compound, symmetry, system, functional, result
PbCs2Te2, "Ibam, orthorhombic", -1.2% biaxial strain in the (001) plane, HSE06, longest distance from Te to its first shell of neighbours 3.147 Å; strain normal to the (001) plane 0.847 %
PdTe5, "C2/m, monoclinic", -1% biaxial strain in the (001) plane, r2SCAN, longest distance from Te to its first shell of neighbours 3.649 Å; strain normal to the (001) plane 0.838 %
W3Se4STe, "Cm, monoclinic", at 2 GPa, r2SCAN+D3(BJ), longest distance from Te to its first shell of neighbours 2.705 Å; change in volume -3.965 %
ordered Mg0.25Hg0.5Zn0.25Te, "Pmm2, orthorhombic", -2% uniaxial strain along [001], HSE06, longest distance from Te to its first shell of neighbours 2.838 Å; mean transverse strain 0.775 %
PbHgMg4Se4Te2, "Cm, monoclinic", +3% biaxial strain in the (010) plane, HSE06, longest distance from Te to its first shell of neighbours 3.171 Å; strain normal to the (010) plane -3.236 %
Ag2SiTe3, "Imm2, orthorhombic", +1.5% uniaxial strain along [100], r2SCAN, longest distance from Te to its first shell of neighbours 2.801 Å
ordered SnSe0.5Te0.5, "Cm, monoclinic", -1% uniaxial strain along [100], r2SCAN+rVV10, longest distance from Te to its first shell of neighbours 3.393 Å; mean transverse strain 0.159 %
ordered Hf0.5Zr0.5S0.5Te0.5Se, "Pm, monoclinic", -2.25% biaxial strain in the (100) plane, r2SCAN+D3(BJ), longest distance from Te to its first shell of neighbours 2.889 Å; strain normal to the (100) plane 1.151 %
PtTa2Te6, P-1, -, r2SCAN+D3(BJ), longest distance from Te to its first shell of neighbours 2.874 Å
C6H14P4O4Te2, P-1, -2.4% biaxial strain in the (001) plane, rVV10, longest distance from Te to its first shell of neighbours 2.049 Å; strain normal to the (001) plane 2.246 %
Mg2BeSeTe2, "Imm2, orthorhombic", -1.2% biaxial strain in the (010) plane, HSE06, longest distance from Te to its first shell of neighbours 2.434 Å; strain normal to the (010) plane 0.918 %
ordered Ti2Mo0.5W0.5SeTe5, "Cm, monoclinic", -2% uniaxial strain along [010], r2SCAN+rVV10, longest distance from Te to its first shell of neighbours 2.795 Å; mean transverse strain 0.610 %
PtMo3S7Te, "Pm, monoclinic", -2.4% uniaxial strain along [100], r2SCAN+D3(BJ), longest distance from Te to its first shell of neighbours 2.720 Å; mean transverse strain 0.512 %
V3Te2Se4, "Cm, monoclinic", -1% uniaxial strain along [010], r2SCAN+D3(BJ), longest distance from Te to its first shell of neighbours 2.765 Å; mean transverse strain 0.341 %
ordered Cd0.25Hg0.25Zn0.5Te, "Pm, monoclinic", +1.2% biaxial strain in the (001) plane, HSE06, longest distance from Te to its first shell of neighbours 2.852 Å; strain normal to the (001) plane -0.982 %
ZrTe5, Cmcm, -1% biaxial strain in the (001) plane, r2SCAN+D3(BJ), longest distance from Te to its first shell of neighbours 3.607 Å; strain normal to the (001) plane 0.367 %
Zn6SSe2Te3, "Pm, monoclinic", -1.5% biaxial strain in the (001) plane, PBEsol, longest distance from Te to its first shell of neighbours 2.615 Å; strain normal to the (001) plane 0.987 %
C4Te6, "P21/c, monoclinic", at 2 GPa, rVV10, longest distance from Te to its first shell of neighbours 2.139 Å; change in volume -8.518 %
Co2Au2TeO6, "C2/m, monoclinic", +4.5% biaxial strain in the (010) plane, r2SCAN, longest distance from Te to its first shell of neighbours 1.993 Å; strain normal to the (010) plane -2.864 %
SbAs3Te6, P21/m, +3.6% biaxial strain in the (001) plane, HSE06, longest distance from Te to its first shell of neighbours 3.536 Å; strain normal to the (001) plane -5.199 %
ordered In0.75Ga0.25Te, "Pmmm, orthorhombic", -1.6% uniaxial strain along [010], r2SCAN, longest distance from Te to its first shell of neighbours 3.119 Å; mean transverse strain 0.397 %
ordered GaAsSe1.5Te1.5, "P2/m, monoclinic", +1% uniaxial strain along [010], r2SCAN, longest distance from Te to its first shell of neighbours 2.917 Å; mean transverse strain -0.373 %
ordered Zr0.75Hf0.25Se0.5Te1.5, "P2/m, monoclinic", +1.2% biaxial strain in the (010) plane, r2SCAN+rVV10, longest distance from Te to its first shell of neighbours 2.928 Å; strain normal to the (010) plane -0.344 %
MoSeTe, "Cm, monoclinic", -1.5% biaxial strain in the (100) plane, r2SCAN+rVV10, longest distance from Te to its first shell of neighbours 2.713 Å; strain normal to the (100) plane 0.801 %